Computed values

Compound  Symmetry  Case  Method  Remark  Defect formation energy [eV]
monoclinic ordered Ge2.5Si0.5N4  Pm, monoclinic  neutral germanium vacancy defect (site 4 of 5), 28-atom cell, from the pure elements  LDA  doubtful: it includes the strain energy of another functional's geometry  9.85
TaV4Mo  F-43m  neutral V-on-Ta antisite, 24-atom cell, from the pure elements  r2SCAN  doubtful: it includes the strain energy of another functional's geometry  0.67
tetragonal ordered Ba0.5Ca0.5WO4  I-4, tetragonal  neutral oxygen vacancy defect (site 1 of 2), 24-atom cell, from the pure elements  PBEsol  -  5.49
rhombohedral ordered Sc0.6Al0.4N  R-3m, rhombohedral  neutral aluminum vacancy defect, 40-atom cell, from the pure elements  AM05  doubtful: it includes the strain energy of another functional's geometry  8.20
cubic SrTiO3  Pm-3m, cubic  neutral titanium on the strontium site, 40-atom cell, from the pure elements  PBEsol  -  5.04
TiSiC2  P3m1  neutral Ti-on-Si antisite, 36-atom cell, from the pure elements  PBEsol  -  -0.51
trigonal Ga3PSb2  P3m1, trigonal  neutral phosphorus vacancy defect, 24-atom cell, from the pure elements  PBEsol  -  2.17
2H-Si  -  neutral silicon self-interstitial, 36-atom cell, from the pure elements  PBE  doubtful: it includes the strain energy of another functional's geometry  3.33
monoclinic LuScSi2O7  C2, monoclinic  neutral fluorine interstitial defect, 33-atom cell, from the pure elements  PBE  -  -0.08
HfTe2  P-3m1  neutral Te interstitial, 27-atom cell, Hf-rich  LDA  doubtful: it includes the strain energy of another functional's geometry  3.85
tetragonal LaYP2O8  I-4m2, tetragonal  neutral phosphorus vacancy defect (site 1 of 2), 36-atom cell, from the pure elements  PBE  doubtful: it includes the strain energy of another functional's geometry  11.70
C15 Laves phase TaV2  -  neutral vanadium vacancy defect, 24-atom cell, Ta-rich  LDA  doubtful: it includes the strain energy of another functional's geometry  2.89
WMo3Se4Te4  P3m1  neutral W interstitial, 36-atom cell, from the pure elements  r2SCAN  doubtful: it includes the strain energy of another functional's geometry  3.60
half-Heusler ScNiSb  F-43m  neutral Sb-on-Sc antisite, 48-atom cell, from the pure elements  r2SCAN  -  3.66
GeSb2Te4  R-3m  neutral Ge vacancy, 28-atom cell, from the pure elements  r2SCAN  -  0.47
Ba2LaTaO6  R-3  neutral Ba vacancy, 40-atom cell, from the pure elements  r2SCAN  -  8.88
SnSiO4  I41/amd  neutral Si vacancy, 36-atom cell, from the pure elements  MACE-MPA-0 (machine-learned potential)  -  13.46
willemite-II Si3N4  I-43d, cubic  neutral nitrogen self-interstitial, 28-atom cell, N-rich  LDA  doubtful: it includes the strain energy of another functional's geometry  3.63
trigonal ZrSiC2  P3m1, trigonal  neutral carbon vacancy defect (next to 1 Si and 3 Zr), 32-atom cell, from the pure elements  r2SCAN  -  1.45
trigonal In3GaAl2N6  P3m1, trigonal  neutral fluorine interstitial defect, 36-atom cell, from the pure elements  PBEsol  -  -0.74
LiBC5  Amm2  neutral N interstitial, 28-atom cell, from the pure elements  SevenNet-0 (machine-learned potential)  -  1.71
Pb2SeTe  P1  neutral Te-on-Pb antisite (site 5 of 6), 24-atom cell, from the pure elements  SevenNet-l3i5 (machine-learned potential)  -  1.38
orthorhombic ordered Hf0.75Ti0.25N  Pmm2, orthorhombic  neutral hafnium vacancy defect (site 1 of 3), 32-atom cell, from the pure elements  r2SCAN  doubtful: it includes the strain energy of another functional's geometry  3.92
cubic Pt  Fm-3m, cubic  neutral boron interstitial defect, 27-atom cell, from the pure elements  PBE  -  -0.11
tetragonal ZrW2  I41/amd, tetragonal  neutral tungsten on the zirconium site, under -2.4% of biaxial strain in the (001) plane, 24-atom cell, W-rich  LAK  doubtful: it includes the strain energy of another functional's geometry  1.14
trigonal B2AlAsSb2  P3m1, trigonal  neutral arsenic self-interstitial, 24-atom cell, from the pure elements  PET-OMat-S (machine-learned potential)  -  3.45
TaNbC2  R-3m  neutral Nb-on-Ta antisite, 28-atom cell, from the pure elements  PBE  doubtful: it includes the strain energy of another functional's geometry  0.12
monoclinic VSnTe4  P2/m, monoclinic  neutral carbon interstitial defect, 24-atom cell, from the pure elements  r2SCAN+rVV10  doubtful: it includes the strain energy of another functional's geometry  3.05
rhombohedral TiSn3S8  R-3m, rhombohedral  neutral sulfur vacancy defect (next to 3 Sn), 24-atom cell, from the pure elements  PET-OMat-S (machine-learned potential)  -  0.94
TiMoS2Se2  P3m1  neutral Se-on-S antisite (next to 3 Mo), 24-atom cell, from the pure elements  LDA  doubtful: it includes the strain energy of another functional's geometry  0.39
Si6C5Ge  P31m  neutral C vacancy (site 2 of 2), 36-atom cell, from the pure elements  PBEsol  doubtful: it includes the strain energy of another functional's geometry  2.68
cristobalite-type BAsO4  I-4  neutral As vacancy, 30-atom cell, from the pure elements  PBE  doubtful: it includes the strain energy of another functional's geometry  8.17